Computed values

When the (10-10) surface of hexagonal InGaO3 [P63/mmc] (5.7 Å film) is calculated with LDA, the average nearest-neighbor distance is 1.938 Å, the film thickness measured between the outermost atomic centers is 4.710 Å and the separation of the closest pair of atoms is 1.803 Å.

When a (010)-oriented NaBiS2 surface [#43] (8.7 Å thick film) is calculated with PBEsol, the average nearest-neighbor distance is 2.671 Å, the film thickness measured between the outermost atomic centers is 5.958 Å and the separation of the closest pair of atoms is 2.524 Å.

When a (001)-oriented Co3Ni2 surface [#12] (3.9 Å thick film) is calculated with PBEsol, the average nearest-neighbor distance is 2.339 Å, the film thickness measured between the outermost atomic centers is 2.925 Å and the separation of the closest pair of atoms is 2.328 Å.

We ran PBEsol on a (10-10)-oriented InGaS3 surface [#155] (3.7 Å thick film) and found that its average nearest-neighbor distance is 2.359 Å, its film thickness measured between the outermost atomic centers is 2.801 Å and its separation of the closest pair of atoms is 2.273 Å.

When a (100)-oriented Ru2Ir surface [#71] (8.1 Å thick film) is calculated with PBE, the average nearest-neighbor distance is 2.582 Å, the film thickness measured between the outermost atomic centers is 6.503 Å and the separation of the closest pair of atoms is 2.555 Å.

When a (010)-oriented Y2ScInN4 surface [#8] (5.1 Å thick film) is calculated with PBE, the average nearest-neighbor distance is 2.200 Å, the film thickness measured between the outermost atomic centers is 3.446 Å and the separation of the closest pair of atoms is 1.977 Å.

We ran PBEsol on a (100) film of InSb (about 12 Å thick, with P for the outermost Sb) and found that its average nearest-neighbor distance is 2.807 Å, its out-of-plane distance between the outermost atoms is 7.906 Å and its first-neighbor distance from a substitutional site to the film's host atoms is 2.653 Å.

When the (11-20) surface of VNbC2 [P-6m2] (9.1 Å film) is calculated with PBEsol, the average nearest-neighbor distance is 1.973 Å, the film thickness measured between the outermost atomic centers is 7.598 Å and the separation of the closest pair of atoms is 1.493 Å.

When a (001)-oriented B20 CoGe surface (4.6 Å thick film) is calculated with PBEsol, the average nearest-neighbor distance is 2.321 Å, the film thickness measured between the outermost atomic centers is 3.012 Å and the separation of the closest pair of atoms is 2.290 Å.

We ran PBE on Ba6N2BiSb [#187] (remark: doubtful) and found that its average nearest-neighbor distance is 2.919 Å and its c is 6.722 Å.

When a (001)-oriented film of Au3Ag2 (slab thickness ca. 7 Å, Miller indices {110} in the underlying cubic lattice, Cu substitution at the outermost Ag positions) is calculated with PBEsol, the average nearest-neighbor distance is 2.557 Å, the out-of-plane distance between the outermost atoms is 5.020 Å and the first-neighbor distance from a substitutional site to the film's host atoms is 2.510 Å.

When a (010)-oriented AlGa2B3N6 surface [#8] (8.6 Å thick film) is calculated with r2SCAN, the average nearest-neighbor distance is 1.564 Å, the film thickness measured between the outermost atomic centers is 7.902 Å and the separation of the closest pair of atoms is 1.447 Å.

We ran PBE on a (001)-oriented pyrite-type PtSb2 surface (6.5 Å thick film) and found that its average nearest-neighbor distance is 2.628 Å, its film thickness measured between the outermost atomic centers is 4.610 Å and its separation of the closest pair of atoms is 2.626 Å.

When a (111)-oriented Mg3Lu surface [#221] (10.4 Å thick film) is calculated with LDA, the average nearest-neighbor distance is 3.100 Å, the film thickness measured between the outermost atomic centers is 7.901 Å and the separation of the closest pair of atoms is 3.084 Å.

We ran PBE on the (001) surface of α-cristobalite SiO2 [P41212] (8.9 Å film) and found that its average nearest-neighbor distance is 1.596 Å, its film thickness measured between the outermost atomic centers is 8.084 Å and its separation of the closest pair of atoms is 1.523 Å.

When a (010)-oriented Ga2AlAs2Sb surface [#8] (6.3 Å thick film) is calculated with PBE, the average nearest-neighbor distance is 2.516 Å, the film thickness measured between the outermost atomic centers is 4.858 Å and the separation of the closest pair of atoms is 2.454 Å.

When a (111)-oriented bcc Cr surface (11.4 Å thick film) is calculated with r2SCAN, the average nearest-neighbor distance is 2.324 Å, the film thickness measured between the outermost atomic centers is 10.12 Å and the separation of the closest pair of atoms is 2.185 Å.

We ran PBE+D3(BJ) on a 2D form of Ga2SeS [#156] (4-layer-thick film) and found that its average nearest-neighbor distance is 2.418 Å, its out-of-plane distance between the outermost atoms is 28.13 Å and its average interlayer spacing is 7.768 Å.

When a (110)-oriented RhPt surface [#123] (9.6 Å thick film) is calculated with PBEsol, the average nearest-neighbor distance is 2.677 Å, the film thickness measured between the outermost atomic centers is 7.599 Å and the separation of the closest pair of atoms is 2.661 Å.

We ran PBE on a (010)-oriented RuNiGe2 surface [#31] (5.7 Å thick film) and found that its average nearest-neighbor distance is 2.429 Å, its film thickness measured between the outermost atomic centers is 4.791 Å and its separation of the closest pair of atoms is 2.416 Å.

When a (100)-oriented SnGeO4 surface [#113] (9.2 Å thick film) is calculated with PBEsol, the average nearest-neighbor distance is 1.898 Å, the film thickness measured between the outermost atomic centers is 9.024 Å and the separation of the closest pair of atoms is 1.807 Å.

We ran PBE on a (110)-oriented WMoSi4 surface [#67] (3.9 Å thick film) and found that its average nearest-neighbor distance is 2.400 Å, its film thickness measured between the outermost atomic centers is 3.826 Å and its separation of the closest pair of atoms is 2.342 Å.

We ran PBE on a (10-10)-oriented Hf3CN2 surface [#164] (11.2 Å thick film) and found that its average nearest-neighbor distance is 2.176 Å, its film thickness measured between the outermost atomic centers is 9.927 Å and its separation of the closest pair of atoms is 2.019 Å.

When a 2D form of BAs [#156] (1 ML) is calculated with rev-vdW-DF2, the average nearest-neighbor distance is 1.956 Å, the out-of-plane distance between the outermost atoms is 0.000 Å and the unit cell dimension a is 3.388 Å.